| compound | space group | system | theory | remark | distance between Si and its nearest neighbor Al in the 0 charge state [Å] | distance of the Si atom from the lattice site, charge 0 [Å] |
|---|---|---|---|---|---|---|
| InAl3As4 | P-43m, No. 215 | Si atom occupying an As lattice site, chemically ordered alloy | DFT (r2SCAN) | this charge state isn't settled | 2.44 | 0.06 |